Computed values

formula & symmetry & case & functional & remark & result \\
\hline
amorphous-phase InGaZnO4 & - & O atom (bonded to 1 In, 2 Ga and 2 Zn; 3.98 Å from the defect) at interstitial H (charge +1; as a hydroxyl; nearest metals Ga at 2.3 Å, Zn at 2.6 Å, In at 2.8 Å, In at 2.9 Å and In at 3.0 Å) & LAK on r²SCAN geometries & such values missed their lab check; a learned potential made the glass; includes a lasting rearrangement of the glass & quadrupole coupling C_Q of ¹⁷O 1.80 MHz \\
cubic Nb & Im-3m, No. 229 & free-standing (100) nanofilm (thickness 0.5 nm), number of atomic layers N = 3 & DFT (r2SCAN) & this method missed its lab check on elements' work functions & work function 3.63 eV \\
gas-phase dissociative electron attachment e⁻ + MgEt(OH) → Mg(OH) + C2H5⁻ & - & - & B2GP-PLYP-D3(BJ)//ωB97X-D3(BJ) & not checked against measurements & thermochemical threshold energy at 0 K 2.68 eV \\
cubic Cu & Fm-3m, No. 225 & pair of substitutional titanium atoms on the Cu sublattice, 108-atom host supercell & RPBE on rescaled r²SCAN geometries & the same calculation in r2SCAN missed its lab check on indium's pairs in Cu and Ag; the interaction reaches far, so further shells and periodic images may matter & binding energy (of the most stable configuration found, positive if they attract) 0.116 eV \\
self-trapped holes (a peroxide at charge +2) in amorphous In-Ga oxide (In:Ga = 2:1) & - & on atoms within a few Å of an O site at the top of the valence band, originally bonded to Ga at 1.94 Å, In at 2.14 Å, In at 2.14 Å & HSE06 (relaxed in HSE06) & a learned potential made the glass; not checked against measurements, and a related check on crystals missed; one site in one model & effective correlation energy U -0.85 eV \\
amorphous In-Ga-Zn-O (In:Ga:Zn = 1:3:2) & - & O atom (bonded to 2 Ga and 1 Zn at 1.81 to 2.02 Å) (the higher in coupling of 2 such), non-defective cell, melt-quench realization 5 & LAK on r²SCAN geometries & such values missed their lab check; a learned potential made the glass & quadrupole coupling C_Q of ¹⁷O 5.16 MHz \\
cubic Ir & Fm-3m, No. 225 & stretched equally in all directions within (100), thickness unconstrained & DFT (r2SCAN) & - & strain normal to the plane (at 0.8% biaxial strain) -0.6 %; strain normal to the plane (at 2% biaxial strain) -1.5 %; strain normal to the plane (at 4% biaxial strain) -3.0 %; strain normal to the plane (at 6% biaxial strain) -4.6 % \\
amorphous SiO2 surface bearing 4.1 OH per square nanometre & - & etch step (*O)3Si(OH) + H2O(g) + H2O(g) → (*O)2Si(OH)2 + *OH + H2O(g) (H2O breaking the Si-O back bond, with a second H2O as the proton's relay), four-coordinate silicon site, initial bond distances to oxygen 1.59, 1.61, 1.64 and 1.65 Å, 1.45 nm² cell & HSE06-D3(BJ)//r²SCAN+rVV10 & not checked against measurements; one patch of a glass that a learned potential made; one site of one small amorphous model; the surface is metastable, as it has a lower form & co-adsorption energy of both molecules before reaction (negative if bound) -1.34 eV; reaction energy (from the separated reactants to the separated products) -0.93 eV; reaction energy (from the separated reactants to the separated products, at the best site found) -1.26 eV; reaction energy (from the separated reactants to the adsorbed products, before desorption) -1.61 eV \\
interstitial selenium embedded within a suspended 2H-phase WSe2 monolayer subjected to 2% equibiaxial compression & - & - & hybrid DFT (HSE06) & the same atoms are lower as another defect; the spin is unsure; such sites, shapes and spins missed their lab check & net spin moment (charge -1) 1 μB \\
cubic AlNi & Pm-3m, No. 221 & interstitial O diffusion, exposed to H2O and H2 at 1 bar each, extrapolated from infinite dilution, ignoring compound formation & RPBE + harmonic transition-state theory on rescaled r²SCAN geometries and vibrations & not checked against measurements; rough, as the barrier is comparable to kT & log10 of the permeability in atoms/(m s) (100 °C) -7.4; log10 of the permeability in atoms/(m s) (400 °C) 4.9; log10 of the permeability in atoms/(m s) (800 °C) 10.8 \\
Ga2O3 & C2/m & β-gallia-type structure, axes b < c < a, β = 104°, in biaxial tension in (100), equal strains in the plane, free along its normal & DFT (r2SCAN) & past the first instability in r2SCAN; on a coarse k-mesh that may miss the band edges & band gap (at r2SCAN's highest stress) 2.49 eV \\
gas-phase RhCl3···BH3 adduct formed prior to ligand exchange to RhHCl2 and BH2Cl & - & singlet state & ωB97X-D3(BJ) & a ground state's spin is unsure & entropy at 298 K and 1 bar relative to the separated reactants -139.5 J/(mol K) \\